First-principles data

According to DFT (r2SCAN), the (10-1) surface of Fe8Co2Ga in C2/m has an E_vac − E_F of 4.51 eV.